First-principles data

transition-state theory on rev-vdW-DF2//r2SCAN+rVV10 predicts that butylsilane adsorbed on a-Al2O3 with a surface OH coverage of 7.2 per nm² (1.11 nm² surface unit cell) (remark: not checked against measurements; includes a surface proton's move; one patch of a glass that a learned potential made; the slab has a lower form) has an Arrhenius activation energy for molecular desorption (250 °C) of 0.55 eV, a log10 of the molecular desorption rate constant in s⁻¹ at 150 °C of 11.1 and a log10 of the molecular desorption rate constant in s⁻¹ at 250 °C of 12.4.
transition-state theory on HSE06-D3(BJ)//r2SCAN+rVV10 predicts that hexafluoroacetylacetone (enol) adsorbed on a-HfO2 with a surface OH coverage of 6.7 per nm² (1.19 nm² surface unit cell) (remark: not checked against measurements; one patch of a glass that a learned potential made) has an Arrhenius activation energy for molecular desorption (250 °C) of 0.98 eV, a log10 of the molecular desorption rate constant in s⁻¹ at 150 °C of 6.4, a log10 of the molecular desorption rate constant in s⁻¹ at 250 °C of 8.6, a log10 of the molecular desorption rate constant in s⁻¹ at 350 °C of 10.1 and a log10 of the molecular desorption rate constant in s⁻¹ at 450 °C of 11.2.
transition-state theory on HSE06-D3(BJ)//r2SCAN+rVV10 predicts that bis(2,4-dimethylpentadienyl)ruthenium adsorbed on a full inhibitor layer of bis(dimethylamino)dimethylsilane (bound by SiMe2(NMe2)2 + H* → SiC4H12N* + C2H7N; 0.7 per nm²) on methylated a-SiO2 representing SiOCH, with surface densities of 2.8 nm⁻² for Si-CH3 and 1.4 nm⁻² for OH (1.45 nm² surface unit cell) (remark: not checked against measurements; one patch of a glass that a learned potential made; the slab may have a lower form; with estimated vibrations) has an Arrhenius activation energy for molecular desorption (250 °C) of 0.70 eV, a log10 of the molecular desorption rate constant in s⁻¹ at 150 °C of 10.6 and a log10 of the molecular desorption rate constant in s⁻¹ at 250 °C of 12.2.
transition-state theory on optB88-vdW//r2SCAN+rVV10 gives HfCl4 adsorbed on a full inhibitor layer of butylphosphonic acid (bound by BuPO3H2 + OH* → PC4H10O3* + H2O; 4.7 per nm²) on amorphous Ta2O5 with 4.7 OH per nm² (1.27 nm² cell) (remark: not checked against measurements; one patch of a glass that a learned potential made; the slab has a lower form; with estimated vibrations) an Arrhenius activation energy for molecular desorption (250 °C) of 0.55 eV, a log10 of the molecular desorption rate constant in s⁻¹ at 150 °C of 9.9, a log10 of the molecular desorption rate constant in s⁻¹ at 250 °C of 11.2 and a log10 of the molecular desorption rate constant in s⁻¹ at 350 °C of 12.0.
transition-state theory on r2SCAN+rVV10 predicts that HfCl4 adsorbed on a full inhibitor layer of C6H6 (bound by C6H6 → C6H5* + ½ H2; 2.7 per nm²), less one molecule per cell, on bare W(110) surface (1.48 nm² surface unit cell) (remark: not checked against measurements; with estimated vibrations) has an Arrhenius activation energy for molecular desorption (250 °C) of 2.75 eV, a base-10 logarithm of the Arrhenius A factor for non-dissociative desorption in s⁻¹ at 250 °C of 18.3, a log10 of the molecular desorption rate constant in s⁻¹ at 150 °C of -14.5, a log10 of the molecular desorption rate constant in s⁻¹ at 250 °C of -8.2 and a log10 of the molecular desorption rate constant in s⁻¹ at 350 °C of -3.9.
transition-state theory on r2SCAN+rVV10 predicts that TiCl4 adsorbed on a full inhibitor layer of acetic acid (bound by AcOH → C2H3O2* + ½ H2; 5.6 per nm²) on clean (100) surface of TiN (1.78 nm² surface unit cell) (remark: not checked against measurements; the adsorbed precursor is ionized, so this holds only at about one per cell; with estimated vibrations) has an Arrhenius activation energy for molecular desorption (250 °C) of 0.66 eV, a base-10 logarithm of the Arrhenius A factor for non-dissociative desorption in s⁻¹ at 250 °C of 16.2, a log10 of the molecular desorption rate constant in s⁻¹ at 150 °C of 8.2, a log10 of the molecular desorption rate constant in s⁻¹ at 250 °C of 9.8 and a log10 of the molecular desorption rate constant in s⁻¹ at 350 °C of 10.8.
transition-state theory on optB88-vdW//r2SCAN+rVV10 gives tricarbonyl(trimethylenemethane)ruthenium adsorbed on a full inhibitor layer of (dimethylamino)trimethylsilane (bound by SiMe3(NMe2) → SiC5H14N* + ½ H2; 2.0 per nm²), less one molecule per cell, on bare Mo(110) surface (1.54 nm² surface unit cell) (remark: not checked against measurements; the adsorbed molecule has taken so much charge that it has all but reacted; with estimated vibrations) an Arrhenius activation energy for molecular desorption (250 °C) of 5.06 eV, a log10 of the molecular desorption rate constant in s⁻¹ at 150 °C of -40.4, a log10 of the molecular desorption rate constant in s⁻¹ at 250 °C of -28.9 and a log10 of the molecular desorption rate constant in s⁻¹ at 350 °C of -21.1.
transition-state theory on ωB97M-V//r2SCAN+rVV10 gives tricarbonyl(trimethylenemethane)ruthenium adsorbed on a full inhibitor layer of 3-hexyne (bound by hexyne + H* → C6H11*; 2.7 per nm²), less one molecule per cell, on a-TiO2 with a surface OH coverage of 4.1 per nm² (1.46 nm² surface unit cell) (remark: not checked against measurements; one patch of a glass that a learned potential made; with estimated vibrations) an Arrhenius activation energy for molecular desorption (250 °C) of 0.67 eV, a log10 of the molecular desorption rate constant in s⁻¹ at 150 °C of 9.6, a log10 of the molecular desorption rate constant in s⁻¹ at 250 °C of 11.1 and a log10 of the molecular desorption rate constant in s⁻¹ at 350 °C of 12.1.
transition-state theory on ωB97M-V//r2SCAN+rVV10 predicts that dimethylbis(methylcyclopentadienyl)hafnium adsorbed on H/Si(100)-(2×1) at one H per dimer atom (1.18 nm² surface unit cell) (remark: not checked against measurements; crowded by its periodic images) has an Arrhenius activation energy for molecular desorption (250 °C) of 0.64 eV, a log10 of the molecular desorption rate constant in s⁻¹ at 150 °C of 9.8, a log10 of the molecular desorption rate constant in s⁻¹ at 250 °C of 11.3, a log10 of the molecular desorption rate constant in s⁻¹ at 350 °C of 12.3 and a log10 of the molecular desorption rate constant in s⁻¹ at 450 °C of 13.0.
transition-state theory on rev-vdW-DF2//r2SCAN+rVV10 predicts that MoCl5 adsorbed on a full inhibitor layer of butanal (bound by butanal → C4H7O* + H*; 3.8 per nm²) on bare C54-TiSi2(001) (1.57 nm² cell) (remark: not checked against measurements; the inhibitors move aside, over an unknown barrier; the slab has a lower form; with estimated vibrations) has an Arrhenius activation energy for molecular desorption (400 °C) of 2.35 eV, a log10 of the molecular desorption rate constant in s⁻¹ at 250 °C of -3.3, a log10 of the molecular desorption rate constant in s⁻¹ at 400 °C of 1.7 and a log10 of the molecular desorption rate constant in s⁻¹ at 550 °C of 4.9.
transition-state theory on optB88-vdW//r2SCAN+rVV10 predicts that Mo(CO)6 adsorbed on a full inhibitor layer of HCOOH (bound by HCOOH + NH2* → CHO2* + NH3; 4.3 per nm²), less one molecule per cell, on a-Si3N4 with 4.3 NH2/nm² and 4.3 NH/nm² (1.16 nm² surface unit cell) (remark: not checked against measurements; one patch of a glass that a learned potential made; the slab has a lower form; with estimated vibrations) has an Arrhenius activation energy for molecular desorption (250 °C) of 0.66 eV, a log10 of the molecular desorption rate constant in s⁻¹ at 150 °C of 8.6, a log10 of the molecular desorption rate constant in s⁻¹ at 250 °C of 10.1 and a log10 of the molecular desorption rate constant in s⁻¹ at 350 °C of 11.1.
transition-state theory on r2SCAN+rVV10 predicts that tetrakis(dimethylamido)hafnium adsorbed on a full inhibitor layer of bis(dimethylamino)dimethylsilane (bound by SiMe2(NMe2)2 → SiC6H17N2* + ½ H2; 0.7 per nm²) on bare Co(0001) (1.47 nm² cell) (remark: not checked against measurements; the inhibitors move aside, over an unknown barrier; with estimated vibrations) has an Arrhenius activation energy for molecular desorption (250 °C) of 1.77 eV, a base-10 logarithm of the Arrhenius A factor for non-dissociative desorption in s⁻¹ at 250 °C of 22.3, a log10 of the molecular desorption rate constant in s⁻¹ at 150 °C of 1.2, a log10 of the molecular desorption rate constant in s⁻¹ at 250 °C of 5.2 and a log10 of the molecular desorption rate constant in s⁻¹ at 350 °C of 7.9.
transition-state theory on r2SCAN+rVV10 gives HfCl4 adsorbed on a full inhibitor layer of pentanenitrile (bound by BuCN → C5H8N* + ½ H2; 2.5 per nm²), less one molecule per cell, on bare Ru(0001) surface (1.57 nm² surface unit cell) (remark: not checked against measurements; with estimated vibrations) an Arrhenius activation energy for molecular desorption (250 °C) of 3.54 eV, a base-10 logarithm of the Arrhenius A factor for non-dissociative desorption in s⁻¹ at 250 °C of 17.6, a log10 of the molecular desorption rate constant in s⁻¹ at 150 °C of -24.6, a log10 of the molecular desorption rate constant in s⁻¹ at 250 °C of -16.5 and a log10 of the molecular desorption rate constant in s⁻¹ at 350 °C of -11.0.
transition-state theory on optB88-vdW//r2SCAN+rVV10 predicts that MoO2Cl2 adsorbed on a full inhibitor layer of pyridine (bound by pyridine → C5H4N* + ½ H2; 4.7 per nm²) on bare Cu(111) (1.48 nm² cell) (remark: not checked against measurements; the adsorbed precursor is ionized, so this holds only at about one per cell; with estimated vibrations) has an Arrhenius activation energy for molecular desorption (400 °C) of 1.09 eV, a log10 of the molecular desorption rate constant in s⁻¹ at 250 °C of 5.9, a log10 of the molecular desorption rate constant in s⁻¹ at 400 °C of 8.3 and a log10 of the molecular desorption rate constant in s⁻¹ at 550 °C of 9.8.
transition-state theory on HSE06-D3(BJ)//r2SCAN+rVV10 gives Si2H6 adsorbed on unpassivated, adsorbate-free p(2x2) Si0.5Ge0.5(100) with buckled surface dimers (1.22 nm² surface unit cell) (remark: not checked against measurements; one random arrangement of the alloy) an Arrhenius activation energy for molecular desorption (250 °C) of 0.73 eV, a log10 of the molecular desorption rate constant in s⁻¹ at 150 °C of 7.1, a log10 of the molecular desorption rate constant in s⁻¹ at 250 °C of 8.8, a log10 of the molecular desorption rate constant in s⁻¹ at 350 °C of 9.9 and a log10 of the molecular desorption rate constant in s⁻¹ at 450 °C of 10.7.
transition-state theory on HSE06-D3(BJ)//r2SCAN+rVV10 predicts that BCl3 adsorbed on amorphous Si2N2O (1.7 NH2/nm², 3.4 OH/nm², 3.4 NH/nm²) (1.18 nm² surface unit cell) (remark: not checked against measurements; includes a surface proton's move; one patch of a glass that a learned potential made; the slab has a lower form) has an Arrhenius activation energy for molecular desorption (250 °C) of 1.57 eV, a log10 of the molecular desorption rate constant in s⁻¹ at 150 °C of -0.9, a log10 of the molecular desorption rate constant in s⁻¹ at 250 °C of 2.7, a log10 of the molecular desorption rate constant in s⁻¹ at 350 °C of 5.1 and a log10 of the molecular desorption rate constant in s⁻¹ at 450 °C of 6.9.